First-principles data

Compound & Symmetry & Functional & Result \\
\hline
tetragonal Sr$_2$CuO$_2$ICl & #107 & r2SCAN+rVV10 & nearest neighbours (Cu–O) 1.99 Å; nearest neighbours (Sr–O) 2.56 Å; nearest neighbours (Cu–Cl) 2.80 Å; nearest neighbours (Sr–I) 3.35 Å \\
orthorhombic Ba$_2$Cu$_3$As$_4$ & #72 & DFT (r2SCAN) & nearest neighbours (Cu–As) 2.42 Å; nearest neighbours (Ba–As) 3.32 Å \\
orthorhombic Pd$_2$SnSb & #51 & DFT (r2SCAN) & nearest neighbours (Pd–Sb) 2.73 Å; nearest neighbours (Pd–Sn) 2.74 Å \\
BaGa2Bi2 & I4/mmm & r2SCAN+rVV10 & nearest neighbours (Ga–Ga) 2.55 Å; nearest neighbours (Ga–Bi) 2.97 Å; nearest neighbours (Ba–Ga) 3.66 Å \\
monoclinic K$_3$AgCu$_2$Cl$_8$ & #12 & r2SCAN+U+rVV10 & nearest neighbours (Cu–Cl) 2.16 Å; nearest neighbours (Ag–Cl) 2.49 Å; nearest neighbours (K–Cl) 3.01 Å \\
hexagonal Ti$_3$Se$_3$S & #176 & DFT (r2SCAN) & nearest neighbours (Ti–S) 2.51 Å; nearest neighbours (Ti–Se) 2.54 Å \\
MgNi & Pm-3m & DFT (r2SCAN) & nearest neighbours (Mg–Ni) 2.61 Å \\
ErMo2SbO9 & C2/c & DFT (r2SCAN) & nearest neighbours (Mo–O) 1.73 Å; nearest neighbours (Sb–O) 1.99 Å; nearest neighbours (Er–O) 2.27 Å \\
monoclinic Na$_3$PaNb$_2$N$_6$ & #12 & DFT (r2SCAN) & nearest neighbours (Nb–N) 2.08 Å; nearest neighbours (Pa–N) 2.24 Å; nearest neighbours (Na–N) 2.44 Å \\
triclinic C$_{17}$H$_{15}$BrO$_3$S & #2 & r2SCAN+rVV10 & nearest neighbours (C–H) 1.08 Å; nearest neighbours (C–O) 1.36 Å; nearest neighbours (C–C) 1.37 Å; nearest neighbours (O–S) 1.44 Å; nearest neighbours (C–Br) 1.91 Å \\
tetragonal Tl$_2$SnClF$_5$ & #107 & r2SCAN+rVV10 & nearest neighbours (Sn–F) 1.96 Å; nearest neighbours (Sn–Cl) 2.40 Å; nearest neighbours (Tl–F) 3.06 Å \\
monoclinic Sr$_4$CmTi$_5$O$_{15}$ & #12 & r2SCAN+U & nearest neighbours (Ti–O) 1.94 Å; nearest neighbours (Cm–O) 2.68 Å; nearest neighbours (Sr–O) 2.73 Å \\
monoclinic TlVPS$_5$ & #12 & DFT (r2SCAN) & nearest neighbours (P–S) 1.98 Å; nearest neighbours (V–S) 2.23 Å; nearest neighbours (Tl–S) 3.19 Å \\
Rb2AgCuF6 & Fm-3m & DFT (r2SCAN) & nearest neighbours (Cu–F) 1.93 Å; nearest neighbours (Ag–F) 2.30 Å; nearest neighbours (Rb–F) 3.00 Å \\
orthorhombic GeNb$_4$Te$_4$ & #55 & r2SCAN+rVV10 & nearest neighbours (Ge–Ge) 2.44 Å; nearest neighbours (Ge–Nb) 2.65 Å; nearest neighbours (Nb–Te) 2.83 Å \\
rhombohedral NaSr$_2$InI$_6$ & #146 & r2SCAN+rVV10 & nearest neighbours (Na–I) 3.18 Å; nearest neighbours (Sr–I) 3.25 Å; nearest neighbours (In–I) 3.36 Å \\
Mg3IrZn2 & P2/m & DFT (r2SCAN) & nearest neighbours (Mg–Ir) 2.70 Å; nearest neighbours (Mg–Zn) 2.71 Å \\
trigonal CsRbOsF$_6$ & #149 & DFT (r2SCAN) & nearest neighbours (Os–F) 1.96 Å; nearest neighbours (Rb–F) 2.76 Å; nearest neighbours (Cs–F) 3.04 Å \\
Cd5(PO4)3Cl & P63/m & DFT (r2SCAN) & nearest neighbours (P–O) 1.53 Å; nearest neighbours (Cd–O) 2.23 Å; nearest neighbours (Cd–Cl) 2.57 Å \\
cubic Ra$_2$ZnPoO$_6$ & #225 & DFT (r2SCAN) & nearest neighbours (Po–O) 2.07 Å; nearest neighbours (Zn–O) 2.14 Å; nearest neighbours (Ra–O) 2.98 Å \\
orthorhombic YZr$_2$Fe & #71 & DFT (r2SCAN) & nearest neighbours (Zr–Fe) 2.66 Å; nearest neighbours (Y–Fe) 3.05 Å \\
tetragonal ScPt$_2$Cu & #123 & DFT (r2SCAN) & nearest neighbours (Pt–Cu) 2.74 Å; nearest neighbours (Sc–Pt) 2.74 Å \\
tetragonal Y$_8$Ge$_5$Sb & #82 & DFT (r2SCAN) & nearest neighbours (Y–Ge) 2.87 Å; nearest neighbours (Y–Sb) 3.04 Å \\
Ba2Ag2SbP & P-6m2 & r2SCAN+rVV10 & nearest neighbours (Ag–P) 2.70 Å; nearest neighbours (Ag–Sb) 2.70 Å; nearest neighbours (Ba–Ag) 3.45 Å \\
hexagonal Ca$_3$Mg$_2$Au$_3$ & #193 & DFT (r2SCAN) & nearest neighbours (Ca–Au) 2.89 Å; nearest neighbours (Mg–Mg) 2.99 Å \\
tetragonal CaIn$_6$ & #125 & DFT (r2SCAN) & nearest neighbours (In–In) 2.78 Å; nearest neighbours (Ca–In) 3.44 Å \\
orthorhombic lithium imide & #62 & DFT (r2SCAN) & nearest neighbours (N–H) 1.03 Å; nearest neighbours (Li–N) 1.96 Å \\
cubic LaYPd$_4$ & #216 & DFT (r2SCAN) & nearest neighbours (Pd–Pd) 2.73 Å; nearest neighbours (La–Pd) 3.21 Å; nearest neighbours (Y–Pd) 3.21 Å \\
monoclinic La$_3$Ir$_2$Ga$_4$ & #12 & DFT (r2SCAN) & nearest neighbours (Ir–Ga) 2.49 Å; nearest neighbours (La–Ir) 3.08 Å; nearest neighbours (La–Ga) 3.18 Å \\
Fr2ZrS3 & Cmcm & r2SCAN+rVV10 & nearest neighbours (Zr–S) 2.36 Å; nearest neighbours (Fr–S) 3.56 Å \\
cubic Fr$_2$TlAsCl$_6$ & #225 & r2SCAN+rVV10 & nearest neighbours (As–Cl) 2.49 Å; nearest neighbours (Tl–Cl) 2.96 Å; nearest neighbours (Fr–Cl) 3.87 Å \\
CsLiSiAs2 & Cmme & r2SCAN+rVV10 & nearest neighbours (Si–As) 2.38 Å; nearest neighbours (Li–As) 2.43 Å; nearest neighbours (Cs–As) 3.64 Å \\